Simulation summary

1. elementary step CH$_{3}$CHCH* + * → CH$_{3}$CCH* + H* on Ru(0001): harmonic transition-state theory on rev-vdW-DF2 (remark: this method missed its lab check on barriers) log10 of the forward rate constant in s⁻¹ (200 °C) 9.8, log10 of the forward rate constant in s⁻¹ (300 °C) 10.4, log10 of the forward rate constant in s⁻¹ (400 °C) 10.8, log10 of the backward rate constant in s⁻¹ (300 °C, per site at unit coverages) 4.6